First-principles data

When ordered Cd0.5Zn0.5O (Pmn2_1, #31) is calculated with DFT (PBE) (remark: doubtful: the gap is so narrow that the bands may be crossed or inverted), the calculated energy gap is 0.11 eV.